Calculated properties

The (210) surface of pyrite-type N₂Si (half a layer of N termination above half a layer of Si, half a layer of N, half a layer of N, half a layer of Si, half a layer of N and N, from the bulk band edges) was studied in r²SCAN, where its EA equals 0.8 eV. The (10-10) surface of 6H-CSi (half a layer of CSi termination above CSi, from the bulk band edges) was studied in HSE, where its EA equals 3.2 eV. In experiments on CSi (6H, P63mc), the electron affinity is 3.45 eV. The (10-11) surface of hexagonal BiNa₃ [P6₃/mmc] (Na termination above 2 Na, from the bulk band edges) was studied in r2SCAN+rVV10, where its EA equals 2.6 eV. Within HSE, the (100) surface of GdRbTe₄ [P4/nbm] (2 Te termination above RbGd, from the bulk band edges) is found to have an EA of 3.5 eV.